We ran r2SCAN on CsMg3CdBi3 [Pmm2] and found that its S-wave velocity of the polycrystalline material is 1.541 km s⁻¹ and its Debye temperature derived from elastic moduli is 157.2 K.
When Li2ZnBr2I2 [P1] is calculated with PBEsol, the S-wave velocity of the polycrystalline material is 1.239 km s⁻¹ and the Debye temperature derived from elastic moduli is 132.6 K.
When Ru5Mn3 [I4/mmm] is calculated with r2SCAN (remark: not the ground state; doubtful), the S-wave velocity of the polycrystalline material is 2.808 km s⁻¹ and the Debye temperature derived from elastic moduli is 391.4 K.
We ran r2SCAN on NbIr3Ga2 [P4/mmm] (5 GPa) (remark: doubtful) and found that its S-wave velocity of the polycrystalline material is 2.824 km s⁻¹ and its Debye temperature derived from elastic moduli is 388.2 K.
When CsMg3CdSb3 [Pmm2] is calculated with PBEsol, the S-wave velocity of the polycrystalline material is 1.810 km s⁻¹ and the Debye temperature derived from elastic moduli is 189.9 K.
When Ca2AgSbS4 [Imma] (Imma order with 62% unlike pairs) is calculated with MACE-MPA-0 (machine-learned potential), the S-wave velocity of the polycrystalline material is 2.386 km s⁻¹ and the Debye temperature derived from elastic moduli is 282.5 K.
We ran PBEsol on Na2MgZrSeS3 [Pm] and found that its S-wave velocity of the polycrystalline material is 3.005 km s⁻¹ and its Debye temperature derived from elastic moduli is 362.7 K.
When In2SeS [P2/m] is calculated with PBEsol, the S-wave velocity of the polycrystalline material is 1.873 km s⁻¹ and the Debye temperature derived from elastic moduli is 214.3 K.